Calculated properties

compound	system	method	remark	electron affinity (EA) [eV]
molybdenum ditelluride	2D form, bilayer, parallel stacking, Te over Te	rev-vdW-DF2	-	4.01
tin dioxide	2D form, bilayer, 180° twist, O on top of Sn	r2SCAN+D3(BJ)	doubtful	5.80
BiSbSeTe₂	2D form, bilayer, 180° twist, Te on top of Se	r2SCAN+rVV10	doubtful	4.39
GaInSeTe	2D form, bilayer, 180° twist, Se on top of Te	PBE0@PBE	doubtful	3.94
platinum ditelluride	2D form, double layer, interlayer rotation 180°, Te–Te eclipsed across the interface	DFT (LDA)	-	4.54
SeTeW	2D form, bilayer, 180° twist, Se on top of Te	optB86b-vdW	doubtful	3.35
indium monoselenide	2D form, bilayer, 180° twist, Se above a hollow site	PBE+D3(BJ)	-	4.62
tungsten ditelluride	2D form	DFT-PBE	-	3.56